When SiF3N(CH3)2* → SiF2N(CH3)2* + F* on Si/Ti-terminated Ti5Si3(0001) is calculated with r2SCAN+rVV10//rev-vdW-DF2 (remark: not checked against measurements; run without spin, with rev-vdW-DF2's change with spin added; the program warned about an electronic state), the ΔE of reaction with adsorbates at infinite separation is -1.44 eV.
We ran HSE06 on r2SCAN geometries on a Ga atom (bonded to 4 O at 1.83 to 1.89 Å) (the lower in coupling of 2 such) in In-Ga-Zn oxide (amorphous, 2:3:1 metal atomic ratio) (defect-free, quenched sample 7) (remark: such values missed their lab check; a learned potential made the glass) and found that its ⁷¹Ga quadrupole coupling constant (C_Q) is 17.1 MHz.
When the point defect Pb_Ga in hexagonal gallium nitride (charge 0, spin 1/2, about C3v symmetry, nucleus: Ga with 4 N at 1.93 to 1.96 Å, 5.26 Å from the atom with the most spin, mean of 3 alike) is calculated with HSE06 hybrid DFT, the ⁶⁹Ga quadrupole coupling constant is 5.85 MHz, the asymmetry parameter η is 0.77, the Voronoi spin population of the atom is 0.002 electrons, the local s-channel spin population (PAW-sphere projection) is -0.001 electrons and the N_d↑ − N_d↓ in the atom's PAW sphere is 0.001 electrons.
We ran r2SCAN ΔSCF on r2SCAN+rVV10 geometries on an N atom (bonded to 2 C and Hf, and to Ga of the surface; N-C 1.47 to 1.48 Å, N-Hf 2.51 Å, N-surface Ga 1.94 Å; one of 2 alike) of intact adsorbed HfCp(NMe2)3 on pristine β-Ga2O3(010) (coverage 0.73 per nm²) (remark: its lab check passed, but had no case like this; the surface is metastable, as it has a lower form; partly dissociated, with a bond stretched by over 18%; a bond of the surface opens) and found that its BE(N 1s) relative to E_vac of the surface prior to adsorption (single-line experimental calibration) is 404.40 eV.
When a Hf atom (bonded to 4 N, and to O of the surface) of intact adsorbed Hf(NEt2)4 on a-Al2O3 (7.2 OH/nm²) (coverage 0.45 per nm²) is calculated with HSE06 ΔSCF on r2SCAN+rVV10 geometries (remark: its lab check passed, but had no case like this; one small patch, and a learned potential made the glass; the surface is metastable, as it has a lower form; its calibration, in a metal, may not carry over; at best metastable, as a reacted form is lower; less sure for a transition metal in a compound), the BE(Hf 4f7/2) relative to E_vac of the surface prior to adsorption (single-line experimental calibration) is 19.51 eV.
We ran r2SCAN meta-GGA on GaAlAs2:Se (P-4m2, 6.25% of As sites, [Se] = 1.4×10²¹ cm⁻³) (ordered alloy, periodic array of neutral dopants, at the undoped r2SCAN lattice, no spin-orbit coupling) (remark: not checked against measurements; the sampled k-points may miss some valleys) and found that its E_F − E_C is 0.535 eV.
When gaseous Cr(CO)5(PF3) (name: pentacarbonyl(trifluorophosphine)chromium) is calculated with G0W0@ωB97X-D3(BJ)//ωB97X-D3(BJ) (remark: not checked against measurements), the binding energy of occupied level 7 counted down from the HOMO, degenerate levels counted once is 16.0 eV, the binding energy of occupied level 8 counted down from the HOMO, degenerate levels counted once is 16.0 eV, the binding energy of occupied level 9 counted down from the HOMO, degenerate levels counted once is 16.4 eV, the binding energy of occupied level 10 counted down from the HOMO, degenerate levels counted once is 17.0 eV, the binding energy of occupied level 11 counted down from the HOMO, degenerate levels counted once is 17.6 eV and the binding energy of occupied level 12 counted down from the HOMO, degenerate levels counted once is 18.7 eV.
We ran r2SCAN meta-GGA on a Ga atom (neighbours O at 1.82, 1.84 and 1.85 Å; H at 1.64 Å; nearest metal Zn at 2.89 Å; 1.64 Å from the defect) at an O vacancy holding one H (charge +1; as H on metal; the missing O was bonded to 1 Ga and 3 Zn; nearest metals Ga at 1.7 Å, Zn at 2.0 Å, Zn at 2.3 Å, Zn at 2.4 Å and Zn at 3.4 Å) in gallium zinc oxide (amorphous, 1 Ga per 5 Zn) (remark: such values missed their lab check; a learned potential made the glass) and found that its ⁷¹Ga quadrupole coupling constant (C_Q) is 8.9 MHz and its electric field gradient asymmetry parameter is 0.61.
We ran r2SCAN meta-GGA on a Ga atom (bonded to 4 O; 3.70 Å from the defect) at interstitial H (charge -1; as a hydroxyl; nearest metals Ga at 2.5 Å, In at 2.7 Å, Ga at 2.8 Å, Ga at 3.0 Å and In at 3.1 Å) in indium gallium oxide (amorphous, 1 In per 2 Ga) (remark: not checked against measurements; a learned potential made the glass; metals trap two of the electrons, and in HSE06 such forms are almost never as stable as charge +1; without the cell's charged background, about 0.2 eV higher per unit of positive charge; with the core hole its sign may differ) and found that its initial-state Ga 1s core-level binding energy shift relative to the Ga average in the defect-free film is -0.07 eV and its initial-state Ga 1s core-level binding energy shift relative to the same atom in the defect-free structure is 0.02 eV.
When WF6 adsorbed on a bare TiC(100) slab (coverage 0.82 per nm², intact) is calculated with r2SCAN+rVV10 (remark: at best metastable, as a reacted form is lower in r2SCAN+rVV10), the shortest F-Ti bond length between adsorbate and surface is 2.06 Å, the shortest W-C bond length between adsorbate and surface is 2.03 Å and the largest W-F bond length change upon adsorption is 0.187 Å.
We ran DFT (PBEsol) on the band of the bend of OH bonded to B (mixed with the symmetric B-O stretch of OH bonded to B; the 3rd highest in wavenumber of 3 such; one mode per cell) at the reacting site before the step B-O-H* + Hf(NMe2)4 → B-O-Hf(NMe2)3* + HNMe2 (earlier: BCl3 binds at O-H and loses Cl as HCl, then H2O replaces the grafted group's Cl with OH, releasing HCl (twice)) on hydroxylated (101) face of α-cristobalite SiO2 with 4.9 OH nm⁻² present as single silanols (1.6 nm² cell) (remark: not checked against measurements; rough, from few k-points) and found that its infrared intensity per cell, sum of the two in-plane polarizations is 110 km/mol.
When an excess V atom in non-crystalline Si3N4 (charge +1, Fermi level at mid-gap, mean over cells' lowest sites) is calculated with r2SCAN+rVV10 on r2SCAN geometries (remark: not checked against measurements; a learned potential made the glass; the guest binds to a flaw of the glass in some cells), the dissolution energy relative to bulk V is 0.61 eV and the E_sol vs. isolated V atom is -4.31 eV.
We ran r2SCAN+rVV10 on layered hexagonal (held flat) AlN with Ca on 16.7% of the cation sites and Hf on 16.7% of the cation sites (clamped to the wurtzite phase's (0001) plane at -2% biaxial strain, one quasi-random Al32Ca8Hf8N48 cell) and found that its effective coordination number around N is 3.0 and its average bond length of N is 1.866 Å.
When an O atom (bonded to 2 In, 1 Ga and 1 Zn; 2.89 Å from the defect) at interstitial H (charge -1; as H on metal; nearest metals Zn at 1.6 Å, In at 1.9 Å, Zn at 2.5 Å, Ga at 3.5 Å and Ga at 3.5 Å) in amorphous InGaZnO4 is calculated with LAK on r2SCAN geometries (remark: such values missed their lab check; a learned potential made the glass; usually not the lowest form at this charge), the ¹⁷O quadrupole coupling constant (C_Q) is 2.67 MHz.
When the aqueous conversion of [Te(C6H6O7)(OH)2(H2O)] (distorted octahedral, singlet, ligand bound by 1 alcohol O and 2 carboxyl O, protonated at carboxyl O ×2) to [Te(C6H6O7)(OH)2] (square pyramidal, singlet, ligand bound by 1 alcohol O and 2 carboxyl O, protonated at carboxyl O ×2) (balanced by liquid water; ligand, in any protonation state: citrate) is calculated with r2SCAN-D4/SMD//B3LYP-D4 with no outer waters (remark: not checked against measurements), the standard Gibbs free energy change at 25 °C is -16.3 kJ mol⁻¹.
We ran TASK on V_O + S near the interface of a-SiO2 on a-InGaZnO4 (3.3 Å into the amorphous InGaZnO4 from interface 1) (remark: one site in one model; shallow levels aren't counted; the passivant doesn't stay bonded at the defect; includes a wider rearrangement of the stack; a more oxidized form may be more stable) and found that its stable charge state at the VBM of amorphous InGaZnO4 is 6 e and its stable defect charge for the Fermi level at the bottom of the conduction band of amorphous InGaZnO4 is 0.00 e.
When interstitial O near the interface of SiO2 on the polar faces of 4H-SiC (0.3 Å into the 4H-SiC from interface 1, the Si face, (0001), of 4H-SiC against SiO2, bonded to 1 C + 1 Si at charge 0, bonded to 2 Si at charge -2) is calculated with HSE06 hybrid DFT (remark: one site in one model; a metastable level; its rebonding leaves an atom further out short of a bond; the defect moves or rebonds away from this site; its depth differs with its charge; this method missed its lab check), the thermodynamic charge-state transition energy (-1/-2) measured from the valence band top of 4H-SiC is 1.41 eV, the depth of the -1/-2 charge transition level below the conduction band edge of 4H-SiC is 1.73 eV, the (-1/-2) charge transition level above the a-SiO2 VBM is 3.59 eV and the trap level (-1/-2) below E_C of a-SiO2 is 3.88 eV.
When CrSi2 [P6222] (C40 structure, in tension along [10-10], other stresses relaxed) is calculated with RPBE (remark: the same calculation in r2SCAN missed its lab check), the tensile σ_ideal (first true-stress peak) is 22.8 GPa.
When the dissociation of adsorbed H2O into adsorbed OH and H on I-precovered Mo(321) (6.3 I atoms per nm²) (1.11 nm² cell) is calculated with harmonic transition-state theory on r2SCAN+rVV10//rev-vdW-DF2 (remark: the same calculation in rev-vdW-DF2 missed its lab check on clean surfaces' barriers; any barrier to entering the layer is left out), the log10 of the reactive sticking probability at 300 °C, assuming no blocking by the layer is -0.1.
We ran DD-r2SCAN on the point defect Bi_Y in cubic yttrium oxide (on the Y site with 6 O neighbours at a mean 2.28 Å, net spin 1 μB at charge -1 and 0 μB at charge -2, in a metastable form at charge -1) (remark: one charge is never the lowest (negative U); such values missed their lab check) and found that its lattice relaxation energy in charge state -1, starting from the relaxed structure of charge state -2 is 1.14 eV, its HR factor, q = -1, starting at the q = -2 geometry is 44, its effective phonon energy ħΩ in charge state -1, along the -1/-2 configuration coordinate is 21 meV, its lattice relaxation energy in charge state -2, starting from the relaxed structure of charge state -1 is 1.24 eV, its HR factor, q = -2, starting at the q = -1 geometry is 47 and its effective phonon energy ħΩ in charge state -2, along the -1/-2 configuration coordinate is 22 meV.
We ran r2SCAN-D4//ωB97X-D3(BJ) on the gas-phase dissociation VH(vinyl)3 → V(vinyl)3 + H (remark: not checked against measurements) and found that its BDE at 0 K is 2.10 eV.
When the gas-phase dissociative electron attachment e⁻ + Te(NH2)(NEt2) → Te(NH2) + NEt2⁻ is calculated with r2SCAN-D4//ωB97X-D3(BJ) (remark: not checked against measurements), the thermochemical reaction threshold ΔE(0 K) is 0.97 eV.
When an O atom (bonded to 3 In and 1 Ga; 3.19 Å from the defect) at interstitial H (charge -1; as a hydroxyl; nearest metals Ga at 2.4 Å, In at 2.7 Å, Ga at 2.8 Å, Ga at 3.0 Å and Ga at 3.0 Å) in In-Ga-Zn oxide (amorphous, 3:2:1 metal atomic ratio) is calculated with r2SCAN meta-GGA (remark: such values missed their lab check; a learned potential made the glass; metals trap two of the electrons, and in HSE06 such forms are almost never as stable as charge +1), the ¹⁷O quadrupole coupling constant (C_Q) is 1.14 MHz and the electric field gradient asymmetry parameter is 0.88.
We ran HSE06 on r2SCAN geometries on a Zn atom (with a share of the trapped electrons; neighbours O at 1.92, 1.92 and 2.33 Å; nearest metal Zn at 2.45 Å; 4.58 Å from the defect) at interstitial H (charge -1; as a hydroxyl; nearest metals Zn at 2.4 Å, Ga at 2.4 Å, Zn at 2.5 Å, Zn at 2.6 Å and Ga at 2.6 Å) in In-Ga-Zn oxide (amorphous, 1:3:6 metal atomic ratio) (remark: such values missed their lab check; a learned potential made the glass; metals trap two of the electrons, and in HSE06 such forms are almost never as stable as charge +1; includes a lasting rearrangement of the glass) and found that its C_Q(⁶⁷Zn) is 34.6 MHz and its electric field gradient asymmetry parameter is 0.47.